- Si(001)-(2×1) with spectator H adatoms and a single Ge atom in the closest equivalent top-layer site without a direct bond to the reaction site, reaction SiH2Cl2(g) → SiH2Cl* + Cl* (dissociative adsorption) at the two atoms of one dimer (bare Si and bare Si), 2.36 nm² cell: RPBE//r2SCAN+rVV10 (remark: r2SCAN+rVV10 missed its lab check on barriers) activation barrier (from the adsorbed state) 0.07 eV, transition-state energy (relative to the separated reactants) 0.19 eV, reverse barrier 1.81 eV, overall barrier (largest rise from any state to a later one) 0.19 eV
- a-InGaZnO4 at a low density of 4.75 g/cm³, O atom (bonded to 1 In, 1 Ga and 2 Zn; 3.84 Å from the defect) at interstitial H (charge +1; as a hydroxyl; nearest metals Ga at 2.5 Å, In at 2.8 Å, In at 2.9 Å, In at 3.0 Å and In at 3.0 Å): HSE06 on r2SCAN geometries (remark: such values missed their lab check; a learned potential made the glass; includes a lasting rearrangement of the glass; the sign means little, as η is near 1) quadrupole coupling C_Q of ¹⁷O 2.60 MHz
- an isolated pair of neutral Cs and La atoms, lowest electronic state found, relative to the separate atoms: scalar-relativistic Hartree-Fock (remark: not checked against measurements) interaction energy (2.4 Å apart) 4.891 eV, interaction energy (2.6 Å apart) 2.790 eV, interaction energy (2.8 Å apart) 1.647 eV, interaction energy (3 Å apart) 0.999 eV, interaction energy (3.25 Å apart) 0.527 eV
- substrate-free film with 6 layers of cations cut parallel to (100) from a theta-phase Al2O3 crystal (C2/m), indexed on a 11.8 × 2.9 × 5.6 Å cell, at +2% biaxial strain, bare: r2SCAN+rVV10 (remark: this method missed its lab check) change from the bulk in the spacing between cation layers 1 and 2 (counted from the surface, mean of both faces) -0.1 %, change from the bulk in the spacing between cation layers 2 and 3 (counted from the surface, mean of both faces) -1.1 %, change from the bulk in the spacing between cation layers 3 and 4 (counted from the surface, mean of both faces) 0.0 %
- gaseous TiCl3(OSiH3), name: trichloro(siloxo)titanium: binary-encounter-Bethe (BEB) theory on Hartree-Fock orbitals with an ωB97M-V threshold (remark: not checked against measurements; Hartree-Fock's electronic state may differ from DFT's) peak total electron-impact ionization cross section 16.6 Å², electron energy at the peak of the ionization cross section 75 eV
- B-doped Ir(111) (one substitutional dopant, site 2.2 Å below the surface), B relaxes off the site: rev-vdW-DF2 (remark: this method missed its lab check on pure metals) substitution energy (B taken from gaseous BH3 minus 3/2 H2, Ir returned to solid Ir) -0.01 eV, segregation energy (from the like site 4.4 Å deep, negative if this site is favored) -0.72 eV
- organosilica glass (SiCOH) with equimolar CH3 and Si (model composition Si22C22O33H66), reaction Si-O + HBr → Si-Br + H-O of one molecule with one Si-O bond, at one 1.63 Å bond picked as typical, with the attacked Si bonded to 3 O and 1 C, and the leaving O to 2 Si at an angle of 133° to the bond: transition-state theory on r2SCAN+rVV10 (remark: not checked against measurements; the glass is a bond-switching model; rough, as the saddle's unstable mode wasn't resolved; no tunnelling or back reaction) log10 of the prefactor in s⁻¹ (including the zero-point term, 25 °C) 10.5, log10 of the rate constant in s⁻¹ (once the molecule is beside the bond, 400 °C) 2.3, log10 of the rate per bond in s⁻¹ (in equilibrium with the gas at 1 bar, 400 °C) -5.1, log10 of the prefactor in s⁻¹ (including the zero-point term, 400 °C) 11.1, log10 of the rate constant in s⁻¹ (once the molecule is beside the bond, 900 °C) 6.2, log10 of the rate per bond in s⁻¹ (in equilibrium with the gas at 1 bar, 900 °C) -0.8
- Si(111) surface with each topmost Si atom bonded to one H atom, etch step (*Si)GeH(OH)2 → *Si(OH) + GeH(OH)(g) (GeH(OH) leaving), 1.15 nm² cell: HSE06-D3(BJ)//r2SCAN+rVV10 (remark: its k-points omit Γ, so the gap may be too wide) lowest unoccupied level of the slab (after the step, with any gaseous product gone, relative to vacuum) -3.39 eV
- Cu_3 cluster on α-cristobalite SiO2(101) (4.9 NH2/nm²), lowest heaped or upright form: r2SCAN+rVV10 (remark: may include a change of the surface itself; the surface is metastable, as it has a lower form) shortest Cu-Cu distance within the cluster 2.29 Å, shortest distance to a surface N atom 2.00 Å, net Bader charge on the cluster -0.09 e, net Hirshfeld spin moment on the cluster 0.7 μB, adhesion energy against the free cluster frozen in this shape (positive if bound) 2.49 eV
- Ru (P6_3/mmc), substrate-free layer, 1.71 nm thick, parallel to the (0001) plane, 8 atomic layers, with 7.9 O atoms/nm² adsorbed in an ordered layer on the top face, 300 K, current along [1-100]: RPBE on rescaled r2SCAN geometries (remark: not checked against measurements) ballistic conductance per width (Fermi level shifted by -0.2 eV) 29.3 G₀/nm, ballistic conductance per width (Fermi level shifted by -0.1 eV) 28.6 G₀/nm, ballistic conductance per width (Fermi level shifted by +0.1 eV) 29.9 G₀/nm, ballistic conductance per width (Fermi level shifted by +0.2 eV) 29.9 G₀/nm
- amorphous Al2O3 with an amorphous ZrO2 overlayer, Al atom (bonded to 4 O at 1.81 to 1.97 Å; 1.6 Å from the defect's centre; 2.0 Å into the amorphous Al2O3 from the interface) at an O vacancy (charge 0; 0.3 Å into the amorphous Al2O3 from the interface) in a stack: r2SCAN ΔSCF on HSE06 geometries (remark: atoms' shifts narrowly missed their lab check; one small model of the interface; the frozen core made Al's shifts 12% off in test molecules) core-level Al 2p binding-energy shift (relative to the same atom without the defect) -0.72 eV
- RhAl (Pm-3m), (210) surface plane, outer planes as cut: Rh/Al/Rh/Al at depths of 0.0/0.7/1.3/2.0 Å: optB88-vdW//rev-vdW-DF2 (remark: not checked against measurements) work function 4.58 eV
- amorphous multicomponent oxide with In, Ga and Zn cations in a mole ratio of 5:1:3, O atom (bonded to 4 In at 2.08 to 2.53 Å), defect-free, quenched sample 2: r2SCAN meta-GGA (remark: such values missed their lab check; a learned potential made the glass; the sign means little, as η is near 1) quadrupole coupling C_Q of ¹⁷O 2.86 MHz, field-gradient asymmetry η 0.93
- ordered Ge0.25Si0.75 (P-4m2), nitrogen replacing germanium (N_Ge), an ordered alloy: HSE06 hybrid DFT (remark: this method missed its lab check on levels) zero phonon line (electron capture at charge +1) 0.62 eV, relaxation energy (electron capture at charge +1) 0.43 eV, mean phonon energy (electron capture at charge +1) 13 meV, lower bound on the Huang Rhys factor (electron capture at charge +1) 33.1, classical barrier to nonradiative capture (electron capture at charge +1) 0.02 eV
- 3-layer stack of H-MoTe2 in AbA BcB AbA stacking, sites lettered from the bottom, anions in capitals, doped by two symmetric gates, carriers at 300 K, atoms held fixed: r2SCAN+rVV10 (remark: not checked against measurements) share of the carriers on layer 1 from the bottom with 0.3×10¹³ holes per cm² 0.19, share of the carriers on layer 2 from the bottom with 0.3×10¹³ holes per cm² 0.62, share of the carriers on layer 3 from the bottom with 0.3×10¹³ holes per cm² 0.19, share of the carriers on layer 1 from the bottom with 0.3×10¹³ electrons per cm² 0.34, share of the carriers on layer 2 from the bottom with 0.3×10¹³ electrons per cm² 0.32, share of the carriers on layer 3 from the bottom with 0.3×10¹³ electrons per cm² 0.34
- initially bare AlN(10-10), after replacing 1.1 N per nm² by 3 F each, 0.93 nm² cell: r2SCAN+rVV10 shift of the vacuum level from the unmodified surface (against the potential deep in the slab) 1.21 eV